When an interstitial O atom beneath the Ru(10-10) surface (the most weakly bound atom of an adsorbed layer of 4.3 O atoms/nm² (3 per cell), with the others left on the surface, most stable site up to 2.15 Å deep) is calculated with rev-vdW-DF2 (remark: this method missed its lab check on pure metals), the energy with respect to surface-adsorbed O is 3.32 eV.